Relaxed structures from a DFT study of Si3H8 adsorbed on Ru/Si-terminated CsCl-type RuSi(110) precovered with 7.2 Cl per nm²

They can include metastable forms and reference structures, such as a clean host or a free molecule. Learned potentials proposed many of the starting structures, and made any amorphous part.

A slab (Cl7H8Ru32Si35), relaxed in rev-vdW-DF2 with the first 32 atoms held:
82
Lattice="10.1525 0 0 -3.3842 9.5719 0 0 0 25" pbc="T T F"
Ru 0.846 1.196 6
Si 3.384 1.196 6
Ru 5.922 1.196 6
Si 8.46 1.196 6
Si 0 3.59 6
Ru 2.538 3.59 6
Si 5.076 3.59 6
Ru 7.614 3.59 6
Ru -0.846 5.982 6
Si 1.692 5.982 6
Ru 4.23 5.982 6
Si 6.768 5.982 6
Si -1.692 8.375 6
Ru 0.846 8.375 6
Si 3.384 8.375 6
Ru 5.922 8.375 6
Si 0 0 8.072
Ru 2.538 0 8.072
Si 5.076 0 8.072
Ru 7.614 0 8.072
Ru -0.846 2.393 8.072
Si 1.692 2.393 8.072
Ru 4.23 2.393 8.072
Si 6.768 2.393 8.072
Si -1.692 4.786 8.072
Ru 0.846 4.786 8.072
Si 3.384 4.786 8.072
Ru 5.922 4.786 8.072
Ru -2.538 7.179 8.072
Si 0 7.179 8.072
Ru 2.538 7.179 8.072
Si 5.076 7.179 8.072
Ru 0.862 1.218 10.037
Ru 5.907 8.353 10.037
Ru 5.929 1.202 10.068
Ru 2.544 3.603 10.111
Si 5.1 3.573 10.142
Ru 7.611 3.582 10.068
Ru -0.84 5.989 10.069
Si 1.67 5.998 10.146
Ru 4.219 5.972 10.112
Ru 0.841 8.368 10.069
Si 8.527 1.149 10.233
Si 3.354 1.164 10.229
Si -0.019 3.551 10.23
Si 6.789 6.022 10.229
Si -1.758 8.423 10.233
Si 3.414 8.407 10.231
Si 3.402 4.773 12.022
Si 6.844 2.34 12.058
Si -0.075 7.232 12.058
Ru 2.469 0.056 12.2
Ru -0.77 2.347 12.2
Ru 4.307 2.327 12.227
Ru 6.009 4.736 12.227
Ru 0.759 4.838 12.237
Ru 2.458 7.246 12.238
Ru 7.541 7.224 12.2
Ru 4.301 9.515 12.2
Si 1.703 2.404 12.806
Si 5.07 7.164 12.806
Si 0.001 -0.001 12.907
Si 5.074 0.002 12.947
Si 8.459 4.787 12.945
H 4.536 2.24 13.884
H 6.168 4.548 13.884
H 0.608 5.017 13.897
H 2.24 7.33 13.898
Si 2.319 5.541 14.033
Si 4.452 4.031 14.069
Cl 6.679 0.364 14.518
Cl 8.652 3.153 14.519
Cl -1.89 6.414 14.52
Cl 0.09 9.217 14.521
Cl 0 -0.001 15.023
Cl 1.88 2.668 14.994
Cl 4.88 6.91 14.993
H 2.088 5.702 15.494
Si 4.881 3.726 16.372
H 4.816 2.264 16.654
H 6.241 4.266 16.654
H 3.837 4.469 17.133

A slab (Cl7H8Ru32Si35), relaxed in rev-vdW-DF2 with the first 32 atoms held:
82
Lattice="10.1525 0 0 -3.3842 9.5719 0 0 0 25" pbc="T T F"
Ru 0.846 1.196 6
Si 3.384 1.196 6
Ru 5.922 1.196 6
Si 8.46 1.196 6
Si 0 3.59 6
Ru 2.538 3.59 6
Si 5.076 3.59 6
Ru 7.614 3.59 6
Ru -0.846 5.982 6
Si 1.692 5.982 6
Ru 4.23 5.982 6
Si 6.768 5.982 6
Si -1.692 8.375 6
Ru 0.846 8.375 6
Si 3.384 8.375 6
Ru 5.922 8.375 6
Si 0 0 8.072
Ru 2.538 0 8.072
Si 5.076 0 8.072
Ru 7.614 0 8.072
Ru -0.846 2.393 8.072
Si 1.692 2.393 8.072
Ru 4.23 2.393 8.072
Si 6.768 2.393 8.072
Si -1.692 4.786 8.072
Ru 0.846 4.786 8.072
Si 3.384 4.786 8.072
Ru 5.922 4.786 8.072
Ru -2.538 7.179 8.072
Si 0 7.179 8.072
Ru 2.538 7.179 8.072
Si 5.076 7.179 8.072
Ru -0.861 5.948 10.044
Ru 4.194 5.972 10.046
Ru 5.966 8.388 10.039
Ru 0.802 1.239 10.128
Ru 7.62 3.575 10.124
Ru 0.869 8.404 10.053
Si 3.413 1.206 10.204
Ru 5.934 1.186 10.212
Si 8.447 1.172 10.173
Si 0 3.607 10.15
Ru 2.545 3.585 10.175
Si 5.059 3.612 10.207
Si 1.656 6.046 10.214
Si 6.74 6.036 10.196
Si -1.623 8.318 10.193
Si 3.42 8.332 10.221
Ru 2.541 0.013 12.121
Ru 5.852 4.91 12.129
Si -3.34 9.48 12.096
Si 1.62 2.352 12.172
Si 6.768 2.535 12.187
Ru 0.76 4.821 12.209
Si 8.438 4.819 12.158
Ru -2.398 7.132 12.17
Ru 2.481 7.218 12.201
Ru 4.427 9.427 12.233
Ru 4.254 2.402 12.257
Ru 9.228 2.446 12.329
Si 3.376 4.866 12.253
Si 1.653 9.485 12.3
Si 0.051 7.25 12.93
Si 5.109 7.154 13.01
H 0.896 4.844 13.941
H 4.149 9.478 13.926
Cl 5.093 1.036 14.25
Cl 3.377 3.69 14.221
Si 8.53 1.198 14.312
Cl 1.96 0.522 14.412
Si -0.109 3.573 14.37
Cl 6.484 4.233 14.404
Cl 6.757 7.437 14.486
Cl 3.459 6.97 14.564
Cl 0.156 7.31 15.04
H 0.944 2.776 15.065
H 9.543 0.529 15.166
H 7.53 1.823 15.211
Si -1.097 4.492 16.313
H -1.992 5.67 16.251
H 8.363 3.337 16.961
H 0.123 4.806 17.123

A slab (Cl7H8Ru32Si35), relaxed in rev-vdW-DF2 with the first 32 atoms held:
82
Lattice="10.1525 0 0 -3.3842 9.5719 0 0 0 25" pbc="T T F"
Ru 0.846 1.196 6
Si 3.384 1.196 6
Ru 5.922 1.196 6
Si 8.46 1.196 6
Si 0 3.59 6
Ru 2.538 3.59 6
Si 5.076 3.59 6
Ru 7.614 3.59 6
Ru -0.846 5.982 6
Si 1.692 5.982 6
Ru 4.23 5.982 6
Si 6.768 5.982 6
Si -1.692 8.375 6
Ru 0.846 8.375 6
Si 3.384 8.375 6
Ru 5.922 8.375 6
Si 0 0 8.072
Ru 2.538 0 8.072
Si 5.076 0 8.072
Ru 7.614 0 8.072
Ru -0.846 2.393 8.072
Si 1.692 2.393 8.072
Ru 4.23 2.393 8.072
Si 6.768 2.393 8.072
Si -1.692 4.786 8.072
Ru 0.846 4.786 8.072
Si 3.384 4.786 8.072
Ru 5.922 4.786 8.072
Ru -2.538 7.179 8.072
Si 0 7.179 8.072
Ru 2.538 7.179 8.072
Si 5.076 7.179 8.072
Ru 4.201 6.02 10.048
Ru 0.837 8.386 10.034
Ru 0.833 1.197 10.116
Ru 5.957 1.222 10.059
Si 8.457 1.185 10.14
Ru 2.528 3.549 10.068
Ru 7.645 3.588 10.142
Ru -0.815 5.937 10.069
Ru 5.9 8.389 10.12
Si 3.452 1.151 10.243
Si 0.017 3.614 10.161
Si 5.018 3.608 10.205
Si 6.76 5.978 10.16
Si -1.632 8.32 10.219
Si 3.303 8.364 10.234
Si 1.699 6.019 10.258
Si 1.774 2.365 12.116
Si 6.734 2.383 12.101
Ru 5.771 4.87 12.103
Ru -2.482 7.091 12.102
Si -3.352 9.566 12.114
Ru 7.604 0.022 12.213
Ru 4.319 2.322 12.196
Ru 2.409 7.26 12.241
Ru -0.876 9.555 12.219
Ru 9.277 2.406 12.274
Ru 0.954 4.708 12.263
Si 5.062 7.209 12.337
Si 8.369 4.763 12.365
Si -0.078 7.061 12.92
Si 5.071 0 12.971
Si 3.423 4.879 12.968
H 4.305 9.4 13.904
H 0.969 4.746 13.97
Si 8.471 1.287 14.283
Si 0.277 3.218 14.25
Cl 7.034 4.517 14.293
Cl 6.338 7.547 14.253
Cl 2.057 0.123 14.541
Cl 3.884 3.257 14.497
H 1.479 2.399 14.607
Cl 3.112 6.449 14.575
Cl -0.259 6.808 15.022
Cl 5.228 0.077 15.078
H 7.438 1.95 15.118
H 9.443 0.622 15.196
Si -0.321 3.775 16.48
H -1.551 4.58 16.695
H 0.893 4.481 16.985
H -0.437 2.454 17.167

A slab (Cl7H8Ru32Si35), relaxed in rev-vdW-DF2 with the first 32 atoms held:
82
Lattice="10.1525 0 0 -3.3842 9.5719 0 0 0 25" pbc="T T F"
Ru 0.846 1.196 6
Si 3.384 1.196 6
Ru 5.922 1.196 6
Si 8.46 1.196 6
Si 0 3.59 6
Ru 2.538 3.59 6
Si 5.076 3.59 6
Ru 7.614 3.59 6
Ru -0.846 5.982 6
Si 1.692 5.982 6
Ru 4.23 5.982 6
Si 6.768 5.982 6
Si -1.692 8.375 6
Ru 0.846 8.375 6
Si 3.384 8.375 6
Ru 5.922 8.375 6
Si 0 0 8.072
Ru 2.538 0 8.072
Si 5.076 0 8.072
Ru 7.614 0 8.072
Ru -0.846 2.393 8.072
Si 1.692 2.393 8.072
Ru 4.23 2.393 8.072
Si 6.768 2.393 8.072
Si -1.692 4.786 8.072
Ru 0.846 4.786 8.072
Si 3.384 4.786 8.072
Ru 5.922 4.786 8.072
Ru -2.538 7.179 8.072
Si 0 7.179 8.072
Ru 2.538 7.179 8.072
Si 5.076 7.179 8.072
Ru 5.924 1.198 10.028
Ru 0.867 1.225 10.063
Si -0.009 3.569 10.144
Ru 2.522 3.62 10.107
Ru 7.662 3.601 10.07
Ru -0.845 5.981 10.139
Si 1.69 5.996 10.148
Ru 4.199 6.007 10.144
Ru 0.823 8.34 10.058
Ru 5.897 8.368 10.069
Si 3.44 1.152 10.217
Si 8.418 1.16 10.247
Si 5.142 3.55 10.209
Si 6.753 6 10.189
Si -1.733 8.43 10.225
Si 3.351 8.434 10.235
Si 1.735 2.368 12.132
Ru 6.002 4.749 12.126
Si -0.021 7.234 12.131
Ru 7.528 0.031 12.238
Ru -0.776 2.31 12.218
Ru 4.268 2.384 12.16
Si 3.393 4.72 12.164
Si 8.416 4.747 12.178
Ru 2.452 7.182 12.23
Ru 7.568 7.251 12.192
Ru -0.766 9.555 12.177
Ru 0.86 4.749 12.276
Si 5.051 7.151 12.307
Si 6.766 2.417 12.921
Si 6.714 9.537 12.954
Si 1.684 9.57 12.95
H -0.738 2.255 13.923
H 2.68 7.173 13.923
Si -0.277 3.869 14.216
Cl 5.086 5.783 14.239
Si 1.541 5.958 14.289
Cl 1.54 0.527 14.444
Cl 3.616 2.924 14.433
H -1.563 4.623 14.479
Cl -2.221 7.018 14.548
Cl 5.134 9.236 14.563
Cl 6.848 2.626 15.026
H 0.5 6.714 15.041
Cl 1.549 9.444 15.054
H 2.45 5.31 15.274
Si 0.355 3.305 16.437
H 1.773 2.884 16.565
H -0.578 2.216 16.844
H 0.087 4.539 17.232

A slab (Cl7H8Ru32Si35), relaxed in rev-vdW-DF2 with the first 32 atoms held:
82
Lattice="10.1525 0 0 -3.3842 9.5719 0 0 0 25" pbc="T T F"
Ru 0.846 1.196 6
Si 3.384 1.196 6
Ru 5.922 1.196 6
Si 8.46 1.196 6
Si 0 3.59 6
Ru 2.538 3.59 6
Si 5.076 3.59 6
Ru 7.614 3.59 6
Ru -0.846 5.982 6
Si 1.692 5.982 6
Ru 4.23 5.982 6
Si 6.768 5.982 6
Si -1.692 8.375 6
Ru 0.846 8.375 6
Si 3.384 8.375 6
Ru 5.922 8.375 6
Si 0 0 8.072
Ru 2.538 0 8.072
Si 5.076 0 8.072
Ru 7.614 0 8.072
Ru -0.846 2.393 8.072
Si 1.692 2.393 8.072
Ru 4.23 2.393 8.072
Si 6.768 2.393 8.072
Si -1.692 4.786 8.072
Ru 0.846 4.786 8.072
Si 3.384 4.786 8.072
Ru 5.922 4.786 8.072
Ru -2.538 7.179 8.072
Si 0 7.179 8.072
Ru 2.538 7.179 8.072
Si 5.076 7.179 8.072
Ru 5.953 1.198 10.045
Ru 2.508 3.589 10.044
Ru 0.851 8.317 10.048
Ru 0.83 1.214 10.131
Si 8.447 1.196 10.147
Ru 7.629 3.577 10.133
Ru 4.229 6.038 10.051
Si 3.438 1.174 10.155
Si 0.017 3.6 10.153
Si 5.022 3.613 10.16
Ru -0.87 5.997 10.184
Si 1.751 5.967 10.206
Si 6.743 5.999 10.208
Si -1.668 8.356 10.202
Si 3.329 8.39 10.2
Ru 5.943 8.361 10.178
Si 0.063 0.018 12.099
Ru 4.224 2.392 12.072
Ru 5.792 4.798 12.094
Si 8.392 4.773 12.12
Ru -0.712 9.555 12.082
Ru 7.562 0.066 12.211
Ru 0.901 4.73 12.214
Ru 2.544 7.181 12.242
Ru -0.852 2.41 12.287
Si 1.703 2.383 12.292
Si 6.738 2.397 12.279
Si 4.986 7.147 12.278
Si 0.099 7.211 12.263
Ru 7.608 7.18 12.344
Si 5.131 0.074 12.827
Si 3.331 4.712 12.828
H 0.734 4.991 13.919
H 4.3 9.362 13.902
Si 8.758 1.054 14.242
Cl 2.12 1.177 14.206
Cl 6.377 3.561 14.229
Si -0.277 3.702 14.309
Cl 5.997 7.122 14.301
Cl -0.921 7.278 14.291
Cl 2.539 7.173 14.609
H 9.817 0.242 14.904
Cl 5.079 0.596 14.879
Cl 3.404 4.184 14.877
H 0.702 2.975 15.184
H 7.931 1.646 15.332
H 7.586 5.564 15.989
Si -1.388 4.678 16.15
H -0.278 5.401 16.847
H 8.383 3.493 16.978

A slab (Cl7H8Ru32Si35), relaxed in rev-vdW-DF2 with the first 32 atoms held:
82
Lattice="10.1525 0 0 -3.3842 9.5719 0 0 0 25" pbc="T T F"
Ru 0.846 1.196 6
Si 3.384 1.196 6
Ru 5.922 1.196 6
Si 8.46 1.196 6
Si 0 3.59 6
Ru 2.538 3.59 6
Si 5.076 3.59 6
Ru 7.614 3.59 6
Ru -0.846 5.982 6
Si 1.692 5.982 6
Ru 4.23 5.982 6
Si 6.768 5.982 6
Si -1.692 8.375 6
Ru 0.846 8.375 6
Si 3.384 8.375 6
Ru 5.922 8.375 6
Si 0 0 8.072
Ru 2.538 0 8.072
Si 5.076 0 8.072
Ru 7.614 0 8.072
Ru -0.846 2.393 8.072
Si 1.692 2.393 8.072
Ru 4.23 2.393 8.072
Si 6.768 2.393 8.072
Si -1.692 4.786 8.072
Ru 0.846 4.786 8.072
Si 3.384 4.786 8.072
Ru 5.922 4.786 8.072
Ru -2.538 7.179 8.072
Si 0 7.179 8.072
Ru 2.538 7.179 8.072
Si 5.076 7.179 8.072
Ru -0.833 5.995 10.046
Ru 4.237 5.978 10.049
Ru 5.913 8.38 10.028
Ru 0.862 1.232 10.069
Ru 5.93 1.202 10.111
Ru 2.554 3.587 10.104
Ru 7.626 3.588 10.089
Ru 0.823 8.398 10.094
Si 3.411 8.374 10.145
Si 3.358 1.198 10.213
Si 8.503 1.177 10.244
Si -0.018 3.593 10.183
Si 5.071 3.586 10.189
Si 1.702 5.966 10.161
Si 6.765 5.983 10.171
Si -1.734 8.393 10.183
Ru 0.796 4.837 12.107
Ru 5.951 4.777 12.112
Ru 2.594 7.187 12.06
Ru 7.608 7.176 12.089
Ru 4.249 9.495 12.141
Si 5.006 0.006 12.165
Si 1.685 2.292 12.213
Ru -0.8 2.405 12.188
Ru 4.216 2.429 12.166
Si 0.013 7.111 12.245
Ru -0.952 9.515 12.18
Si 6.762 2.354 12.291
Si 5.109 7.155 12.344
Si 3.299 4.749 12.356
Si 8.428 4.757 12.4
Si 10.072 0.056 12.871
Cl 2.705 8.821 14.156
Cl 5.53 2.446 14.325
Cl -0.546 8.054 14.259
Cl 8.818 3.633 14.401
Cl 2.115 4.787 14.355
Cl 5.529 6.159 14.365
Cl 6.592 9.516 14.977
H 2.717 1.666 15.206
Si 2.586 1.813 16.692
H 4.163 4.631 16.793
H 1.203 2.308 16.984
H 0.896 8.77 17.276
H -1.486 8.304 17.365
H 5.527 2.751 17.505
Si 4.154 3.341 17.546
Si -0.431 9.303 17.714
H 3.808 3.622 18.972
H -0.405 9.469 19.199

A slab (Cl7H8Ru32Si35), relaxed in rev-vdW-DF2 with the first 32 atoms held:
82
Lattice="10.1525 0 0 -3.3842 9.5719 0 0 0 25" pbc="T T F"
Ru 0.846 1.196 6
Si 3.384 1.196 6
Ru 5.922 1.196 6
Si 8.46 1.196 6
Si 0 3.59 6
Ru 2.538 3.59 6
Si 5.076 3.59 6
Ru 7.614 3.59 6
Ru -0.846 5.982 6
Si 1.692 5.982 6
Ru 4.23 5.982 6
Si 6.768 5.982 6
Si -1.692 8.375 6
Ru 0.846 8.375 6
Si 3.384 8.375 6
Ru 5.922 8.375 6
Si 0 0 8.072
Ru 2.538 0 8.072
Si 5.076 0 8.072
Ru 7.614 0 8.072
Ru -0.846 2.393 8.072
Si 1.692 2.393 8.072
Ru 4.23 2.393 8.072
Si 6.768 2.393 8.072
Si -1.692 4.786 8.072
Ru 0.846 4.786 8.072
Si 3.384 4.786 8.072
Ru 5.922 4.786 8.072
Ru -2.538 7.179 8.072
Si 0 7.179 8.072
Ru 2.538 7.179 8.072
Si 5.076 7.179 8.072
Ru 5.965 8.377 10.046
Ru 5.938 1.224 10.124
Si -0.014 3.571 10.121
Ru 2.509 3.603 10.141
Ru 7.647 3.582 10.109
Ru -0.866 5.969 10.098
Si 1.695 5.979 10.141
Ru 4.184 5.995 10.075
Ru 0.861 8.338 10.082
Si 8.443 1.135 10.178
Ru 0.843 1.214 10.165
Si 5.046 3.623 10.18
Si 6.725 6.027 10.196
Si -1.666 8.388 10.177
Si 3.454 1.175 10.278
Si 3.384 8.379 10.296
Si 6.778 2.409 12.116
Ru 5.912 4.869 12.117
Si -0.058 7.202 12.075
Si -3.339 9.495 12.108
Si 1.671 2.346 12.242
Ru 4.201 2.515 12.191
Ru 0.728 4.72 12.239
Si 8.4 4.765 12.183
Ru -2.501 7.2 12.206
Ru -0.714 9.56 12.211
Ru 9.227 2.351 12.304
Si 3.453 4.872 12.282
Ru 2.429 7.117 12.346
Ru 4.43 9.385 12.265
Si 4.993 7.063 13.048
Si 1.341 9.025 13.481
H 2.766 6.877 13.941
H 4.112 9.515 13.958
Cl 5.35 1.504 14.119
Si 1.129 5.982 14.235
Cl 2.019 0.983 14.319
Si 8.661 1.111 14.326
Si -0.14 3.592 14.274
Cl 3.482 3.856 14.286
Cl 6.65 4.323 14.373
Cl -2.304 7.379 14.539
H -0.099 6.726 14.63
H 9.66 0.301 15.069
H -1.04 4.427 15.122
H 0.797 2.956 15.244
Cl 4.811 7.028 15.165
H 7.782 1.766 15.34
H 1.856 5.588 15.474
Cl 1.286 8.659 15.594

A slab (Cl7Ru32Si32), relaxed in rev-vdW-DF2 with the first 32 atoms held:
71
Lattice="10.1525 0 0 -3.3842 9.5719 0 0 0 25" pbc="T T F"
Ru 0.846 1.196 6
Si 3.384 1.196 6
Ru 5.922 1.196 6
Si 8.46 1.196 6
Si 0 3.59 6
Ru 2.538 3.59 6
Si 5.076 3.59 6
Ru 7.614 3.59 6
Ru -0.846 5.982 6
Si 1.692 5.982 6
Ru 4.23 5.982 6
Si 6.768 5.982 6
Si -1.692 8.375 6
Ru 0.846 8.375 6
Si 3.384 8.375 6
Ru 5.922 8.375 6
Si 0 0 8.072
Ru 2.538 0 8.072
Si 5.076 0 8.072
Ru 7.614 0 8.072
Ru -0.846 2.393 8.072
Si 1.692 2.393 8.072
Ru 4.23 2.393 8.072
Si 6.768 2.393 8.072
Si -1.692 4.786 8.072
Ru 0.846 4.786 8.072
Si 3.384 4.786 8.072
Ru 5.922 4.786 8.072
Ru -2.538 7.179 8.072
Si 0 7.179 8.072
Ru 2.538 7.179 8.072
Si 5.076 7.179 8.072
Ru 0.866 1.226 10.033
Ru 5.947 1.197 10.044
Ru 7.622 3.566 10.044
Ru 5.902 8.346 10.033
Ru 2.53 3.586 10.134
Ru -0.846 6.005 10.058
Ru 4.23 5.991 10.135
Ru 0.824 8.368 10.058
Si 3.405 1.169 10.197
Si 8.517 1.157 10.197
Si -0.034 3.611 10.209
Si 5.092 3.579 10.184
Si 1.671 5.998 10.208
Si 6.802 5.973 10.197
Si -1.75 8.416 10.226
Si 3.353 8.401 10.21
Ru -0.806 2.344 12.138
Ru 4.297 2.293 12.139
Si 6.757 2.401 12.116
Si 3.419 4.761 12.099
Ru 6.038 4.757 12.139
Si 0.002 7.178 12.138
Ru 4.291 9.55 12.138
Ru 2.474 0.061 12.166
Ru 0.749 4.806 12.162
Ru 7.537 7.218 12.166
Ru 2.485 7.266 12.163
Si 1.628 2.348 12.275
Si 5.098 7.254 12.275
Si -1.675 4.759 12.884
Si -3.38 9.569 12.881
Si 1.723 9.565 12.886
Cl 1.891 3.581 14.245
Cl 4.022 6.595 14.245
Cl 6.703 0.307 14.471
Cl 8.714 3.15 14.471
Cl -2.176 6.336 14.48
Cl 0.068 9.513 14.481
Cl 10.139 0.009 14.993
